Within LDA (VWN), H-phase Ti2AlC (at 12 GPa) is found to have an electronic density of states near the Fermi level (within about 0.2 eV) of 0.349 states/eV per atom.